DFT results

intermetallic Ba₆Cu₂AuBi₃ (Immm) / GGA-PBEsol / average volume per atom 34.2 Å3/atom
intermetallic Ir₂PdZn₃ (Cmmm) / PET-OMAD-S (machine-learned potential) / average volume per atom 13.4 Å3/atom